Computed values

Formula, Case, Functional, Remark, Result
Mo-doped Σ7 (321)[-111] symmetric tilt grain boundary in fcc Ir, "Ir substitutional site, 0.5 Å off the boundary plane, 1 solute/0.83 nm²", DFT-r2SCAN, this method missed its lab check, "solute segregation energy, referenced to a substitutional site in bulk Ir (negative values favour segregation) 0.44 eV"
P at the coincidence-site interface formed by Ir(111) and wurtzite-type AlN(000-1) with N termination, "one impurity atom per 0.77 nm², near-coincidence match of 4:3 surface cells, in-plane rotation 30°, misfit accommodated by straining AlN 1% and 1%", DFT-r2SCAN, "not checked against measurements; an idealized interface, with no sites tried inside the AlN", min E_seg vs. substitutional solute in bulk Ir (E_seg < 0: segregation favored) -2.49 eV
"interfacial Mg in the Ir(111)/SiO2(0001) coincidence interface (crystalline SiO2, α-quartz structure, O-terminated)", "one impurity atom per 0.83 nm², near-coincidence match of 13:4 surface cells, in-plane rotation 13.9°, misfit accommodated by straining SiO2 -0.4% and -0.4%", DFT-r2SCAN, "not checked against measurements; an idealized interface, with no sites tried inside the SiO2; the partner has distorted; a lower, rearranged form isn't counted", min E_seg vs. substitutional solute in bulk Ir (E_seg < 0: segregation favored) -3.03 eV